Simulation summary

WCrSi4C6 (space group No. 156) (+2.4% (0001) biaxial strain) was studied in AM05, where its magnetization M equals 0.2 μ_B/atom.
CsCoS2 (space group Immm) (-1.5% biaxial strain in the (100) plane) was studied in PET-OMat-S (machine-learned potential) (remark: doubtful: it relaxed to a cell whose proportions differ from the given one's by over 8%), where its volume equals 28 Å^3/atom.
Within DFT-PBEsol, CdSe (space group No. 160) is found to have a bulk elastic modulus of 52 GPa. Measurements on CdSe (P63mc) find a bulk modulus of 54 GPa (polycrystal, 298 K).
Within DFT-HSE06, Cu2Fe2TeO6 (space group No. 12) (remark: doubtful) is found to have a computed E_gap of 0.5 eV.
Within AM05, YZnIn (space group P-6m2) (remark: doubtful: it includes the strain energy of another functional's geometry) is found to have an enthalpy of formation of -0.5 eV atom⁻¹.
HfB12 (space group No. 225) was studied in RPA@r2SCAN, where its enthalpy of formation equals -0.2 eV atom⁻¹.
Si3As4 (space group P-43m) (-4.5% uniaxial strain along [111]) was studied in BLYP (remark: without LO-TO splitting), where its ω_max(Γ) equals 405 cm^-1.
φ-AgIn2 (space group I4/mcm) (+0.75% uniaxial strain along [001]) was studied in DFT-HSE06 (remark: doubtful: the k-mesh, or the interpolation on it, may be too coarse), where its total energy per atom referenced to zero strain equals 0.248 meV/atom and its σ (uniaxial, tension positive) equals 0.290 GPa.
Within PBE0, BaNiTe2O8 (space group No. 148) is found to have a max. atomic spin moment ms of 1.726 Bohr magnetons and a median optical excitation energy of 10.75 eV.
Co3Cu2AgIn2 (space group No. 160) was studied in PET-OMat-S (machine-learned potential), where its volume equals 14 Å^3/atom.
Within DFT-HSE06, U2Rh2Ga (space group No. 127) (remark: doubtful: it includes the strain energy of another functional's geometry) is found to have an enthalpy of formation of -0.9 eV atom⁻¹.
Within SevenNet-0 (machine-learned potential), Mg2ZrTiO6 (space group No. 146) is found to have a volume of 11 Å^3/atom.